Calculated properties

Compound	Case	Functional	Remark	Result
reaction Rh(CH3C(O)CHC(CH2)O)(acac)2* → Rh(acac)2* + CH3C(O)CHC(CH2)O* on Si-terminated MnP-type RhSi(011) (axes b < a < c)	acac: acetylacetonate	harmonic transition-state theory on RPBE//rev-vdW-DF2	the barrier may be too low, as DFT didn't follow the whole path; the saddle is mainly another motion than the bond's breaking	log10 k_fwd (s⁻¹) at 200 °C 0.6; log10 k_fwd (s⁻¹) at 300 °C 2.8; log10 k_fwd (s⁻¹) at 400 °C 4.3; log10 kb (s⁻¹ per site, unit coverages) at 300 °C -11.6
H2* + F* → HF* + H* on the mixed nitrogen–titanium-terminated (100) surface of TiN	-	harmonic transition-state theory on r²SCAN+rVV10//rev-vdW-DF2	the same calculation in rev-vdW-DF2 missed its lab check on barriers; freeing the products takes more than this barrier; DFT didn't follow the whole path; a reactant or product has no intact minimum	log10(kf/s⁻¹) at 200 °C, per site at unit coverages -3.7; log10(kf/s⁻¹) at 300 °C, per site at unit coverages -1.0; log10(kf/s⁻¹) at 400 °C, per site at unit coverages 0.9
the reaction HCN* → CN* + H* on Al/Ni-terminated NiAl(110) precovered with 7.5 Al(CH3) per nm²	0.94 nm² cell	harmonic transition-state theory on RPBE//rev-vdW-DF2	an adsorbed state may be short-lived; the barrier may be too high, as the path starts above the reactants' lowest state; the saddle has no imaginary mode on a rigid slab; the layer rearranges into a higher form than its reference, and a lower one may exist; may be too fast, as any rise to the separated fragments isn't counted; the reactant is unbound in this method, so this means little	log10 k_fwd (s⁻¹) at 200 °C -3.8; log10 k_fwd (s⁻¹) at 300 °C -0.7; log10 k_fwd (s⁻¹) at 400 °C 1.5
reaction Ru(acac)2(CO)2* → Ru(acac)2(CO)* + CO* on Al-terminated RuAl(100) precovered with 1.9 acac per nm²	1.61 nm² cell, acac: acetylacetonate	harmonic transition-state theory on r²SCAN+rVV10//rev-vdW-DF2	the same calculation in rev-vdW-DF2 missed its lab check on clean surfaces' barriers; the barrier may be too high, as the path starts above the reactants' lowest state; the saddle has no imaginary mode on a rigid slab; may be too fast, as any rise to the separated fragments isn't counted	log10 k_fwd (s⁻¹) at 200 °C -2.9; log10 k_fwd (s⁻¹) at 300 °C -0.2; log10 k_fwd (s⁻¹) at 400 °C 1.8
SiFI* → SiF* + I* on the Si-terminated Mo3Si(110) surface	-	harmonic transition-state theory on rev-vdW-DF2	this method missed its lab check on barriers	log10 k_fwd (s⁻¹) at 200 °C 10.9; log10 k_fwd (s⁻¹) at 300 °C 11.2; log10 k_fwd (s⁻¹) at 400 °C 11.4; log10 kb (s⁻¹ per site, unit coverages) at 300 °C 10.5
reaction cyclo[CH(SiCl)CHCHCHCH]* → (Cp)* + SiCl* on Co/Si-terminated CoSi(100)	-	harmonic transition-state theory on optB88-vdW//rev-vdW-DF2	the same calculation in rev-vdW-DF2 missed its lab check on barriers	log10 k_fwd (s⁻¹) at 200 °C 5.6; log10 k_fwd (s⁻¹) at 300 °C 6.9; log10 k_fwd (s⁻¹) at 400 °C 7.9; log10 kb (s⁻¹ per site, unit coverages) at 300 °C 8.2
reaction SiF* + H* → HF* + Si* on Si-terminated hexagonal MoSi2(10-11)	-	harmonic transition-state theory on rev-vdW-DF2	this method missed its lab check on barriers	log10(kf/s⁻¹) at 200 °C, per site at unit coverages -7.0; log10(kf/s⁻¹) at 300 °C, per site at unit coverages -3.5; log10(kf/s⁻¹) at 400 °C, per site at unit coverages -1.0; log10 kb (s⁻¹ per site, unit coverages) at 300 °C 8.7
elementary step Si2* → 2Si* on the Rh(211) surface	-	harmonic transition-state theory on RPBE//rev-vdW-DF2	an adsorbate's atoms are at most weakly bonded to each other; the barrier may be too low, as DFT didn't follow the whole path	log10 k_fwd (s⁻¹) at 200 °C 6.8; log10 k_fwd (s⁻¹) at 300 °C 7.9; log10 k_fwd (s⁻¹) at 400 °C 8.6
reaction (MeCp)* → cyclo[C(CH2)CHCHCHCH]* + H* on Ir(111)	-	harmonic transition-state theory on RPBE//rev-vdW-DF2	-	log10 k_fwd (s⁻¹) at 200 °C 7.5; log10 k_fwd (s⁻¹) at 300 °C 8.5; log10 k_fwd (s⁻¹) at 400 °C 9.3; log10 kb (s⁻¹ per site, unit coverages) at 300 °C 4.8
the reaction CHC(C)O* → CC(C)O* + H* on Mo(111)	-	harmonic transition-state theory on rev-vdW-DF2	this method missed its lab check on barriers	log10 k_fwd (s⁻¹) at 200 °C 1.1; log10 k_fwd (s⁻¹) at 300 °C 3.2; log10 k_fwd (s⁻¹) at 400 °C 4.6; log10 kb (s⁻¹ per site, unit coverages) at 300 °C 5.4
reaction Ru(C6H6)(tmm)* → Ru(cyclo[CCHCHCHCHCH])(tmm)* + H* on Ru(0001)	tmm: trimethylenemethane	harmonic transition-state theory on optB88-vdW//rev-vdW-DF2	the same calculation in rev-vdW-DF2 missed its lab check on barriers	log10 k_fwd (s⁻¹) at 200 °C 5.7; log10 k_fwd (s⁻¹) at 300 °C 6.9; log10 k_fwd (s⁻¹) at 400 °C 7.7; log10 kb (s⁻¹ per site, unit coverages) at 300 °C -18.8; log10 of the probability of reaction per surface impingement from the gas at 300 °C 0.0
the reaction Al(CH3CH(CH2)CH3)2Cl* → Al(CH3CH(CH2)CH3)Cl* + CH3CH(CH2)CH3* on Al-terminated θ-CuAl2(001)	-	harmonic transition-state theory on rev-vdW-DF2	this method missed its lab check on barriers	log10 k_fwd (s⁻¹) at 200 °C 6.9; log10 k_fwd (s⁻¹) at 300 °C 7.8; log10 k_fwd (s⁻¹) at 400 °C 8.5; log10 kb (s⁻¹ per site, unit coverages) at 300 °C 6.8; log10 of the probability of reaction per surface impingement from the gas at 300 °C 0.0
dissociation of adsorbed CHNH2 into adsorbed CHNH and H on the Hf/N-terminated HfN(100) surface	-	harmonic transition-state theory on r²SCAN+rVV10//rev-vdW-DF2	the same calculation in rev-vdW-DF2 missed its lab check on barriers	log10 k_fwd (s⁻¹) at 200 °C 8.4; log10 k_fwd (s⁻¹) at 300 °C 9.2; log10 k_fwd (s⁻¹) at 400 °C 9.8
the reaction TiBr4* + SiH3* → TiBr3* + SiH3Br* on Si-terminated C54-TiSi2(111)	-	harmonic transition-state theory on rev-vdW-DF2	this method missed its lab check on barriers	log10(kf/s⁻¹) at 200 °C, per site at unit coverages 7.8; log10(kf/s⁻¹) at 300 °C, per site at unit coverages 8.5; log10(kf/s⁻¹) at 400 °C, per site at unit coverages 9.0
Langmuir–Hinshelwood reaction SiH4* + Cl* → SiH3* + HCl* on the Si termination of PtSi(011) (axis convention b < a < c)	-	harmonic transition-state theory on optB88-vdW//rev-vdW-DF2	the same calculation in rev-vdW-DF2 missed its lab check on barriers; a lower path, on which other bonds change too, may exist	log10(kf/s⁻¹) at 200 °C, per site at unit coverages -3.8; log10(kf/s⁻¹) at 300 °C, per site at unit coverages -1.1; log10(kf/s⁻¹) at 400 °C, per site at unit coverages 0.8; log10 kb (s⁻¹ per site, unit coverages) at 300 °C 4.7
elementary step acac* → CH3C(O)CHC(CH2)O* + H* on the (111) surface of platinum	acac: acetylacetonate	harmonic transition-state theory on RPBE//rev-vdW-DF2	-	log10 k_fwd (s⁻¹) at 200 °C 5.0; log10 k_fwd (s⁻¹) at 300 °C 6.5; log10 k_fwd (s⁻¹) at 400 °C 7.5; log10 kb (s⁻¹ per site, unit coverages) at 300 °C 4.3
AlH3* + ScBr3* → AlH3Br* + ScBr2* on Al3Sc(111) (Al/Sc termination)	-	harmonic transition-state theory on RPBE//rev-vdW-DF2	the saddle is only one stage's, and another may be higher; DFT didn't follow the whole path	log10(kf/s⁻¹) at 200 °C, per site at unit coverages 2.4; log10(kf/s⁻¹) at 300 °C, per site at unit coverages 4.4; log10(kf/s⁻¹) at 400 °C, per site at unit coverages 5.8
the reaction AlCl2F* → AlClF* + Cl* on Al/Co-terminated CoAl(110)	-	harmonic transition-state theory on rev-vdW-DF2	this method missed its lab check on barriers	log10 k_fwd (s⁻¹) at 200 °C 12.0; log10 k_fwd (s⁻¹) at 300 °C 12.1; log10 k_fwd (s⁻¹) at 400 °C 12.2; log10 kb (s⁻¹ per site, unit coverages) at 300 °C 9.3; log10 of the probability of reaction per surface impingement from the gas at 300 °C 0.0
CH3CH(ads) → CH2CH(ads) + H(ads) on Ni-terminated δ-Ni2Si(100) (axes b < a < c)	-	harmonic transition-state theory on r²SCAN+rVV10//rev-vdW-DF2	the same calculation in rev-vdW-DF2 missed its lab check on barriers	log10 k_fwd (s⁻¹) at 200 °C 11.5; log10 k_fwd (s⁻¹) at 300 °C 11.7; log10 k_fwd (s⁻¹) at 400 °C 11.8; log10 kb (s⁻¹ per site, unit coverages) at 300 °C 9.9
Al(N(CH3)2)(acac)* decomposition to Al(N(CH3)2)* + acac* over RhAl(110) (Al/Rh-terminated)	acac: acetylacetonate	harmonic transition-state theory on r²SCAN+rVV10//rev-vdW-DF2	the same calculation in rev-vdW-DF2 missed its lab check on barriers; DFT didn't follow the whole path	log10 k_fwd (s⁻¹) at 200 °C -1.9; log10 k_fwd (s⁻¹) at 300 °C 1.0; log10 k_fwd (s⁻¹) at 400 °C 3.0; log10 kb (s⁻¹ per site, unit coverages) at 300 °C 10.9
CH3CCH* → CH2CCH* + H* on the Si-terminated CoSi2(111) surface	-	harmonic transition-state theory on rev-vdW-DF2	this method missed its lab check on barriers	log10 k_fwd (s⁻¹) at 200 °C -1.2; log10 k_fwd (s⁻¹) at 300 °C 1.2; log10 k_fwd (s⁻¹) at 400 °C 3.0; log10 kb (s⁻¹ per site, unit coverages) at 300 °C 6.3; log10 of the probability of reaction per surface impingement from the gas at 300 °C 0.0
the reaction W((CH3)3CN)2(CH3NCH2)(N(CH3)2)* → W((CH3)3CN)2(N(CH3)2)* + CH3NCH2* on W(110)	-	harmonic transition-state theory on optB88-vdW//rev-vdW-DF2	the same calculation in rev-vdW-DF2 missed its lab check on barriers; the barrier may be too low, as DFT didn't follow the whole path; an earlier saddle may be higher	log10 k_fwd (s⁻¹) at 200 °C 9.9; log10 k_fwd (s⁻¹) at 300 °C 10.5; log10 k_fwd (s⁻¹) at 400 °C 11.0; log10 kb (s⁻¹ per site, unit coverages) at 300 °C 3.3
reaction dmap* + N2H4* → Hdmap* + NH2NH* on Ni(111)	Hdmap: 1-dimethylamino-2-propanol, dmap: 1-dimethylamino-2-propoxide	harmonic transition-state theory on RPBE//rev-vdW-DF2	the saddle is only one stage's, and another may be higher; DFT didn't follow the whole path	log10(kf/s⁻¹) at 200 °C, per site at unit coverages 6.6; log10(kf/s⁻¹) at 300 °C, per site at unit coverages 7.8; log10(kf/s⁻¹) at 400 °C, per site at unit coverages 8.5; log10 kb (s⁻¹ per site, unit coverages) at 300 °C 7.3
reaction Mo(N(CH3)2)* → Mo* + N(CH3)2* on Mo/N-terminated β-Mo2N(001)	-	harmonic transition-state theory on RPBE//rev-vdW-DF2	-	log10 k_fwd (s⁻¹) at 200 °C 3.7; log10 k_fwd (s⁻¹) at 300 °C 5.3; log10 k_fwd (s⁻¹) at 400 °C 6.4; log10 kb (s⁻¹ per site, unit coverages) at 300 °C 10.4
the reaction AlH(CH3)Br* → Al(CH3)Br* + H* on Al-terminated γ-TiAl(110)	-	harmonic transition-state theory on optB88-vdW//rev-vdW-DF2	the same calculation in rev-vdW-DF2 missed its lab check on barriers	log10 k_fwd (s⁻¹) at 200 °C 13.0; log10 k_fwd (s⁻¹) at 300 °C 13.1; log10 k_fwd (s⁻¹) at 400 °C 13.1; log10 kb (s⁻¹ per site, unit coverages) at 300 °C 8.9; log10 of the probability of reaction per surface impingement from the gas at 300 °C 0.0
splitting of surface-bound SiCl3N(CH3)2 into surface-bound N(CH3)2 and SiCl3 on the Si-terminated (210) face of TiSi (b shortest, a longest)	-	harmonic transition-state theory on optB88-vdW//rev-vdW-DF2	the same calculation in rev-vdW-DF2 missed its lab check on barriers; only an estimate, as no saddle converged	log10 k_fwd (s⁻¹) at 200 °C 1.6; log10 k_fwd (s⁻¹) at 300 °C 3.4; log10 k_fwd (s⁻¹) at 400 °C 4.6; log10 kb (s⁻¹ per site, unit coverages) at 300 °C -4.0; log10 of the probability of reaction per surface impingement from the gas at 300 °C -5.7
CCHCC* → CHC* + C2* on Al/Ir-terminated IrAl(110)	-	harmonic transition-state theory on RPBE//rev-vdW-DF2	-	log10 k_fwd (s⁻¹) at 200 °C -0.2; log10 k_fwd (s⁻¹) at 300 °C 2.0; log10 k_fwd (s⁻¹) at 400 °C 3.6; log10 kb (s⁻¹ per site, unit coverages) at 300 °C 2.1
CHCHCHCHCC(ads) → CCHCHCHCC(ads) + H(ads) on Si-terminated tetragonal WSi2(112)	-	harmonic transition-state theory on rev-vdW-DF2	this method missed its lab check on barriers; the surface itself rearranges	log10 k_fwd (s⁻¹) at 200 °C 1.9; log10 k_fwd (s⁻¹) at 300 °C 3.9; log10 k_fwd (s⁻¹) at 400 °C 5.3; log10 kb (s⁻¹ per site, unit coverages) at 300 °C 2.2
SiH4* → SiH3* + H* on the Si-terminated Mo5Si3(110) surface	-	harmonic transition-state theory on RPBE//rev-vdW-DF2	it probably has a faster way to split; only an estimate, as no saddle converged	log10 k_fwd (s⁻¹) at 200 °C 10.7; log10 k_fwd (s⁻¹) at 300 °C 11.1; log10 k_fwd (s⁻¹) at 400 °C 11.4; log10 kb (s⁻¹ per site, unit coverages) at 300 °C 5.0; log10 of the probability of reaction per surface impingement from the gas at 300 °C -0.6
scission of chemisorbed CH3CH2CH2C into adsorbed CH3CH2CHC and adsorbed H on CsCl-type RuSi(110) with Ru/Si termination	-	harmonic transition-state theory on optB88-vdW//rev-vdW-DF2	the same calculation in rev-vdW-DF2 missed its lab check on barriers	log10 k_fwd (s⁻¹) at 200 °C 9.6; log10 k_fwd (s⁻¹) at 300 °C 10.1; log10 k_fwd (s⁻¹) at 400 °C 10.5; log10 kb (s⁻¹ per site, unit coverages) at 300 °C 8.9